Calculated properties

Compound & Space group & Case & Functional & Remark & Result \\
\hline
SiCl$_{2}$F$_{2}$* → SiClF$_{2}$* + Cl* on the Ni/Si-terminated NiSi(010) surface (lattice parameters b < a < c) & - & - & r2SCAN+rVV10//rev-vdW-DF2 & the same calculation in rev-vdW-DF2 missed its lab check & activation barrier from the adsorbed reactant 0.43 eV; energy of the transition state relative to the gas-phase reactant 0.05 eV \\
a-In–Ga–Zn–O with cation ratio In:Ga:Zn = 4:2:3 & - & O atom (bonded to 1 In, 1 Ga and 1 Zn; 2.96 Å from the defect) at an O vacancy (charge +2; the missing O was bonded to 2 In, 1 Ga and 1 Zn; nearest metals In at 2.1 Å, Zn at 2.3 Å, Ga at 2.5 Å, In at 2.7 Å and In at 3.4 Å) & r2SCAN & such values missed their lab check; a learned potential made the glass & quadrupole coupling C_Q of ¹⁷O -5.41 MHz; field-gradient asymmetry η 0.47 \\
Si(100)-(2×1):H with one H bonded to each Si of every dimer & - & band of the Si-H stretch of SiH bonded to three Si (one mode per cell) at the reacting site before the step Si-H* + B2H6 → Si-B2H5* + H2, 1.2 nm² cell & PBEsol & not checked against measurements; rough, from few k-points & infrared intensity (per cell, summed over both in-plane directions) 19 km/mol \\
ZnO & P63mc & O vacancy at the threading edge (a-type) dislocation, Burgers vector 1/3⟨11-20⟩, line along [0001], glide plane (1-100), core structure: 8 ring, one defect per 10.4 Å of line & r2SCAN & this method missed its lab check in Si & binding energy to the dislocation (positive if they attract, charge +2) 1.93 eV; binding energy to the dislocation (positive if they attract, charge 0) 1.36 eV \\
amorphous Ga-Zn-O with Ga:Zn = 1:1 & - & Ga atom (neighbours O at 1.82, 1.82 and 1.87 Å; H at 1.66 Å; nearest metal Ga at 3.05 Å; 1.66 Å from the defect) at an O vacancy holding one H (charge +1; as H on metal; the missing O was bonded to 2 Ga and 1 Zn; nearest metals Ga at 1.8 Å, Zn at 2.0 Å, Ga at 2.8 Å, Ga at 3.5 Å and Ga at 3.6 Å) & HSE06 on r2SCAN geometries & such values missed their lab check; a learned potential made the glass & quadrupole coupling C_Q of ⁷¹Ga -12.8 MHz; field-gradient asymmetry η 0.40 \\
gaseous GeH(OH)3 & - & name: trihydroxygermane & binary-encounter-Bethe (BEB) theory on Hartree-Fock orbitals with an ωB97M-V threshold & this method missed its lab check & peak total electron-impact ionization cross section 8.15 Å² \\
the reaction IrO(acac)* → IrO* + acac* on Ir(100) & - & acac: acetylacetonate & rev-vdW-DF2 & this method missed its lab check; the barrier may be too low, as DFT didn't follow the whole path & activation barrier from the adsorbed reactant 1.06 eV \\
zinc-blende GaAs & F-43m & As on Ga's site next to interstitial H, net spin 1 μB at charge 0 and 0 μB at charge -1 & DD-r2SCAN & one charge is never the lowest (negative U) & transition level above valence band (0/-1) 1.07 eV; transition level below conduction band (0/-1) 0.28 eV \\
Zr_B in free-standing monolayer h-BN & - & - & r2SCAN+rVV10 with spin–orbit coupling & such values missed their lab check & transition level above valence band (+1/0) 1.55 eV; transition level relative to the vacuum level (+1/0) -4.49 eV \\
gaseous TeMe(OSiMe3) & - & name: methyl(trimethylsiloxo)tellurium & binary-encounter-Bethe (BEB) theory on G0W0 levels//ωB97X-D3(BJ) & not checked against measurements & electron-impact ionization rate coefficient (Maxwellian electrons, kT = 2 eV) 1.1e-15 m³/s; electron-impact ionization rate coefficient (Maxwellian electrons, kT = 3 eV) 6.7e-15 m³/s; electron-impact ionization rate coefficient (Maxwellian electrons, kT = 5 eV) 3.8e-14 m³/s; electron-impact ionization rate coefficient (Maxwellian electrons, kT = 10 eV) 1.8e-13 m³/s \\
Al & Fm-3m & interstitial P, most stable site, P next to 6 Al, host Al displaced off the lattice sites, P taken from P2 gas & PBEsol on rescaled r2SCAN geometries & not checked against measurements & solution energy (without zero-point energy) 1.05 eV; solution energy (with zero-point energy from r2SCAN) 1.08 eV \\
amorphous In-Ga oxide (In:Ga = 2:1) & - & Ga atom (bonded to 5 O; 3.99 Å from the defect) at an O vacancy (charge 0; the missing O was bonded to 4 In; nearest metals In at 1.6 Å, In at 2.2 Å, In at 2.2 Å, In at 2.6 Å and In at 3.6 Å) & r2SCAN & such values missed their lab check; a learned potential made the glass & quadrupole coupling C_Q of ⁷¹Ga -28.1 MHz; field-gradient asymmetry η 0.22 \\
polar Pca2₁ HfO$_{2}$ containing Gd on 6.25% of cation sites together with compensating O-site vacancies on 1.56% of O sites & - & (111) film at -3% biaxial strain, one quasi-random Hf30Gd2O63 cell, uniform polarization reversal with the polar and spacer layers swapping roles & r2SCAN+rVV10 & 4f levels left out & volume per cation site (at the transition state) 32.93 Å³; computed band gap (at the transition state) 4.0 eV \\
H interstitial near the amorphous Y$_{2}$O$_{3}$/amorphous SiO$_{2}$ interface & - & 5.6 Å into the amorphous Y2O3 from interface 2, bonded to 1 O + 1 Y at charge +1, bonded to 4 Y at charge -2 & HSE06 & one site in one model; a metastable level; the H stays a proton, with its electrons on the stack's own atoms; its depth differs with its charge; this method missed its lab check & transition level above valence band of amorphous Y2O3 (0/-1) 1.79 eV; transition level below conduction band of amorphous Y2O3 (0/-1) 3.36 eV; transition level above valence band of amorphous SiO2 (0/-1) 3.46 eV; transition level below conduction band of amorphous SiO2 (0/-1) 4.01 eV \\
gas-phase protolysis Co(acac)2 + (CH3)2NNH2 → Co(CH3N(CH3)NH)(acac) + Hacac & - & Hacac: acetylacetone (enol), acac: acetylacetonate & collision-limit rate theory on PBE0-D3(BJ)//ωB97X-D3(BJ) & the same calculation in ωB97M-V missed its lab check on rates; no saddle was found, and the real rate may be far lower; a ground state's spin is unsure & log10 of an upper bound on the rate constant in cm³ molecule⁻¹ s⁻¹ (100 °C, high-pressure limit) -26.2; log10 of an upper bound on the rate constant in cm³ molecule⁻¹ s⁻¹ (200 °C, high-pressure limit) -22.3; log10 of an upper bound on the rate constant in cm³ molecule⁻¹ s⁻¹ (300 °C, high-pressure limit) -19.8; log10 of an upper bound on the rate constant in cm³ molecule⁻¹ s⁻¹ (400 °C, high-pressure limit) -18.0 \\
the first intermediate in the aqueous oxidation of the In-P bond of In(OH)2(H2O)-PH2 (a cluster model of InP) by Br2 & - & 3 further explicit waters, etchant at 1 mol/L, multistep oxidation; at this point: with the bond whole and no new group other than water on the metal after the oxidant has split & ωB97M-V/SMD//B3LYP-D4 & - & In-P Wiberg bond order (bond to the leaving group) 0.28; intrinsic atomic orbital charge on the central In 1.54 e; intrinsic atomic orbital charge on the leaving P 0.35 e \\